[DFT-r2SCAN] Y2Cu4Ge3Si (P-4m2): reflectance (450 nm) = 54 %, reflectance (550 nm) = 52 %, reflectance (633 nm) = 50 %, reflectance (650 nm) = 50 %
[DFT-r2SCAN] Mg5Al (P1): electrons per atom (filled shells, Al 3p) = 3.3, band centre from the Fermi level (filled shells, Al 3p) = -2.87 eV
[DFT-r2SCAN] YPt5Al (P4/mmm): mean Bader charge (Y) = 1.80 e, mean Bader charge (Pt) = -0.81 e, mean Bader charge (Al) = 2.23 e
[DFT-r2SCAN] Ni2AuAl (P4/mmm): reflectance (450 nm) = 52 %, reflectance (550 nm) = 58 %, reflectance (633 nm) = 63 %, reflectance (650 nm) = 64 %